* ilmenite-type manganese metagermanate: r²SCAN+U calculated least direct gap 2.68 eV, calculated band gap with spin-orbit coupling 2.58 eV
* Co4 Fe1 Ni4 (301) (I4/mmm): PET-MAD adsorption energy of whole CO by a learned potential, which relaxed the structures -2.39 eV
* Al16 Be1 Ni7 O32 (Cm): r²SCAN+U density 4.35 g/cm³, energy above competing phases 62 meV/atom
* Nb3 O24 P6 Sc1 (R3): r²SCAN+rVV10 magnetic moment 0.0 μB/atom
* Ga1 Lu1 O3 (P6₃cm): DD-RSH-CAM with spin-orbit coupling calculated band gap 6.0 eV
* YSbSe3 (Pnma): HSE calculated least direct gap 1.77 eV, calculated band gap with spin-orbit coupling 1.59 eV
* Cu1 In8 Te16 Y7 (Cm): HSEsol volume 32 Å³/atom
* Zr2RuGa3 (P63/mmc), (10-10) surface: r²SCAN surface energy 1.6 J/m2
* Mg1 O3 Sn2 (Pnma): r²SCAN volume 16 Å³/atom
* TbCuW2O8 (P-1): r²SCAN shear modulus 48 GPa, Young's modulus 127 GPa
* Ga1 Mn7 N2 (001) (P4/mmm): r²SCAN (remark: on the Mn2N side of (001), next to Mn) barrier to splitting gaseous H2 in r2SCAN 0.54 eV, energy of H2's fragments side by side in r2SCAN -0.16 eV, transition-state energy for splitting H2 in r2SCAN 0.54 eV
* Ga1 Ge1 O3 (P3̄1m): r²SCAN formation energy -1.8 eV/atom